At the PET-OMat-S (machine-learned potential) level, a substitutional Ga impurity at the Ni site in NiSi (No. 59) (substituted fraction x = 1/16) shows a substitution energy of 2.56 eV.
According to HSE06, Li substituting for Ga (site 2 of 3) in La2Zn3Ga4Sn (C222) (1 in 12) has a substitution energy of 0.26 eV.
At the PBEsol level, H substituting for O (next to 1 Mo) in CuMoO4-III (P-1) (1 in 16) (remark: not the ground state) shows a substitution energy of 2.10 eV.
According to r2SCAN, Se substituting for In in In2Si2O7 (C2/m) (1 in 6) has a substitution energy of 5.85 eV.